DFT results

ordered Ga₀.₇₅Al₀.₂₅N (space group P3m1) by hybrid DFT (HSE06) -> calculated band-gap energy 3.68 eV [observed: Ga0.75Al0.25N (alloy): optical gap = 4.2 eV (film, nanostructure, 10 K, approximate absorption edge, waveguide layer in GaN quantum dot heterostructure, photoluminescence excitation)]
silicon carbide (space group P3m1), ε_biax = -2.4% in the (101̄0) plane by GW (G₀W₀@PBEsol) -> calculated band-gap energy 2.38 eV [observed: unstrained SiC (6H, P63mc): band gap = 3.0 eV (300 K)]
Ta3Nb3AsP5 (space group Cm) by DFT-PBE -> calculated band-gap energy 0.00 eV
NbHf₃O₈ (space group P4̄m2), +1.6% (110) biaxial strain, out-of-plane dimension fixed by DFT (r2SCAN) -> calculated band-gap energy 0.00 eV
TaLi₂SbO₆ (space group R3), at 3 GPa by HSE06@PBE -> calculated band-gap energy 4.86 eV
MoTiTe4 (space group P4/mmm), -1.5% biaxial strain in the (001) plane by vdW-DF-cx -> calculated band-gap energy 0.00 eV
lead titanate (space group Pm3̄m), constrained to the PbHfO₃ lattice by GW (G₀W₀@PBE) -> calculated band-gap energy 2.48 eV
La2ZnTi3O10 (space group I-4m2), +0.8% biaxial strain in the (110) plane by DFT-PBE -> calculated band-gap energy 2.08 eV